Calculated properties

DFT (r2SCAN) run on SrAg2F8 in I422 finished: in-plane strain for the best match to the Ge(001) substrate without symmetry breaking = 1.6 %, minimum matching area on Ge(001) within 2% lattice mismatch = 32 Å², misfit strain for the best simple symmetry-preserving match to Ge(001) = 1.6 %, misfit strain for the best simple lattice match to Ge(001) = 1.6 %